Calculated properties

compound	space group	theory	result
Ti$_{5}$Pt$_{3}$	No. 193	r²SCAN	electrons per atom (filled shells, Ti 3d) 2.9; band centre from the Fermi level (filled shells, Ti 3d) -1.84 eV; electrons per atom (filled shells, Pt 5d) 8.8; band centre from the Fermi level (filled shells, Pt 5d) -4.31 eV
Au$_{3}$Cd	No. 139	r²SCAN	bulk modulus 131 GPa